Calculated properties

Formula  Space group  Theory  Energy of formation [eV per atom]
CoOsO4  F-43m, no. 216  DFT-PBE  -0.8
LiCoPdF6  P-31c, no. 163  DFT-r2SCAN  -2.1
NiAs-type zirconium monotelluride  -  DFT-r2SCAN  -1.0
Li9SbAs2  R-3m, no. 166  DFT-HSE06  -0.7
LiPbF3  P6_3, no. 173  r²SCAN+rVV10  -2.8
LuAgSn  F-43m  DFT-r2SCAN  -0.5
Lu6FeSn2  P-62m, no. 189  DFT-r2SCAN  -0.4
Na3GdMn2O6  P-1, no. 2  r²SCAN+U+rVV10  -2.3
ScZr8In  P21/m  DFT-r2SCAN  -0.1
RbCdICl2  P4/mbm, no. 127  DFT-r2SCAN  -1.5
Na2FeO3  C2, no. 5  r²SCAN+U  -1.6
ScNbAl6  P4/mmm, no. 123  DFT-r2SCAN  -0.4